First-principles data

Task: estimate the harmonic transition-state theory on rev-vdW-DF2 result for CH3CH(CH3)CHC(CH3)CH3(a) → CH3C(CH3)CHC(CH3)CH3(a) + H(a) on the Ru(10-11) facet (remark: this method missed its lab check on barriers).
Answer: log10 kf(200 °C) in s⁻¹ 11.7, log10 kf(300 °C) in s⁻¹ 11.9, log10 kf(400 °C) in s⁻¹ 12.1, log10(k_rev/s⁻¹) at 300 °C, per site at unit coverages 6.7 and log10 of the reactive sticking probability at 300 °C 0.0